DFT results

compound; symmetry; system; theory; result
CdZn2O3; P3m1; In substituting for Zn (site 1 of 2), 1 in 8; PBEsol; calculated HOMO-LUMO gap 0.000 eV
Sn3Si5; Amm2, No. 38; In atom occupying a Sn lattice site (site 2 of 3), site fraction 1/12; PBEsol; calculated HOMO-LUMO gap 0.000 eV
SnSiC2; P-4m2, No. 115; neutral vacant Si site, 32 atoms per supercell; LDA; calculated HOMO-LUMO gap 0.000 eV
In4PAs3; Pmm2; neutral In interstitial, 32-atom cell; PBE; calculated HOMO-LUMO gap 0.000 eV
NiO (nickelous oxide); R-3m, No. 166; Fe atom occupying a Ni lattice site, site fraction 1/14; HSE06; "calculated HOMO-LUMO gap 2.752 eV; net spin magnetic moment per cell 2 μ_B; largest single-site spin moment (m_max) 3.580 μ_B"
Ga8P3As3Sb2; Pm; neutral As-on-Ga antisite (site 2 of 8), 32-atom cell; r2SCAN; calculated HOMO-LUMO gap 0.000 eV
Ta2Nb3N5; C2; -; PBEsol; calculated HOMO-LUMO gap 0.000 eV
InAs; P3m1; -; optB88-vdW; calculated HOMO-LUMO gap 0.000 eV
RbZn4As3; P4/mmm; Ga substituting for Zn, 25% Ga; LDA; calculated HOMO-LUMO gap 0.000 eV
AsPN2F4; Cm, No. 8; C atom occupying a N lattice site (site 1 of 2), site fraction 1/6; HSE06@PBE; "calculated HOMO-LUMO gap 2.459 eV; net spin magnetic moment per cell 1 μ_B; largest single-site spin moment (m_max) 0.244 μ_B"
Sn3SSe2; P-3m1, No. 164; neutral Sn-on-S antisite defect, 24 atoms per supercell; rev-vdW-DF2; calculated HOMO-LUMO gap 0.000 eV
WMoS2Se2; P-6m2; neutral Se interstitial, 24-atom cell; LDA; calculated HOMO-LUMO gap 0.000 eV
Ge3Si; R3m, No. 160; neutral native Ge interstitial, 28 atoms per supercell; HSE06; calculated HOMO-LUMO gap 0.221 eV
MnSbSe2I; C2/m, No. 12; neutral Mn-on-Sb antisite defect, 30 atoms per supercell; PBEsol; calculated HOMO-LUMO gap 0.000 eV
Sb4Se3Te3; -; P atom occupying a Se lattice site (site 3 of 3) in a sheet, site fraction 1/6; PBE; calculated HOMO-LUMO gap 0.000 eV
Hf3GeO8; P-43m, No. 215; Y atom occupying a Hf lattice site, site fraction 1/6; PBE; calculated HOMO-LUMO gap 0.000 eV